Calculated properties

At the r²SCAN level, an O atom (neighbours Ga at 1.82 Å (which has 4 O), In at 2.16 Å (6 O), In at 2.28 Å (4 O); 2.71 Å from the defect) at interstitial H (charge -1; as H on metal; nearest metals In at 1.7 Å, Ga at 2.9 Å, In at 2.9 Å, Ga at 3.4 Å and Ga at 3.5 Å) in underdense amorphous InGaZnO4 of density 5.53 g/cm³ (remark: such values missed their lab check; a learned potential made the glass; usually not the lowest form at this charge; includes a lasting rearrangement of the glass) shows a ¹⁷O quadrupole coupling constant (C_Q) of 5.62 MHz and a η (EFG) of 0.56.